Q: What does r2SCAN give for chlorine interstitial migration in Ti2AlN (No. 194) (remark: not checked against measurements)?
A: The migration barrier for diffusion within the (001) plane (without zero-point energy) is 1.49 eV and the migration barrier for diffusion within the (001) plane (with zero-point energy) is 1.47 eV.

Q: What does RPBE on rescaled r2SCAN geometries give for F migration by the interstitial mechanism in HfB2 (P6/mmm) (remark: not checked against measurements)?
A: The migration barrier for diffusion within the (001) plane (without zero-point energy) is 1.30 eV and the migration barrier for diffusion within the (001) plane (with zero-point energy from r2SCAN) is 1.26 eV.

Task: estimate the r2SCAN result for carbon interstitial migration in zirconium diboride (ZrB2) (No. 191) (pathway passes through substitutional C on the B site, with the B atom kicked out) (remark: not checked against measurements).
Answer: migration barrier for diffusion within the (001) plane (without zero-point energy) 1.30 eV and migration barrier for diffusion within the (001) plane (with zero-point energy) 1.24 eV

Q: What does PBEsol on rescaled RPBE geometries give for carbon interstitial migration in cobalt (Co) (No. 194) (ferromagnetic phase) (remark: the same calculation in RPBE missed its lab check on diffusivities)?
A: The migration barrier for diffusion within the (001) plane (without zero-point energy) is 1.42 eV and the migration barrier for diffusion within the (001) plane (with zero-point energy from RPBE) is 1.38 eV.